| Compound | Space group | Case | Theory | Mean density of states in a window of roughly ±0.2 eV centred on EF [states/eV per atom] |
|---|---|---|---|---|
| NbHfSe4 | P-4m2 | - | DFT-LDA | 0.837 |
| AgInCuSn | Pm | at 2 GPa | GGA-PBEsol | 0.353 |